First-principles data

Formula, System, Theory, Remark, ΔE_ads relative to the clean surface (positive = weaker adsorption) [eV]
adsorbed HCOOH on Me-amd-precovered (2.4 nm⁻²) Ru(10-15), "1.69 nm² cell, Me-amd: N,N'-dimethylacetamidinate", r2SCAN+rVV10//rev-vdW-DF2, the same calculation in rev-vdW-DF2 missed its lab check on clean surfaces; an adsorbed state may be short-lived; the clean surface's cell may differ in width, 0.68
(CH3)2NNH2 adsorbed on Mo(110) precovered with 1.1 PhMe per nm², lateral cell area: 1.75 nm², RPBE//rev-vdW-DF2, the same calculation in rev-vdW-DF2 missed its lab check on clean surfaces; the clean surface's cell may differ in width, 0.24
chd adsorbed on Ir(111) precovered with 1.9 hfac per nm², "1.61 nm² cell, chd: 1,3-cyclohexadiene, hfac: hexafluoroacetylacetonate", r2SCAN+rVV10//rev-vdW-DF2, the same calculation in rev-vdW-DF2 missed its lab check on clean surfaces; the clean surface's cell may differ in width, -0.02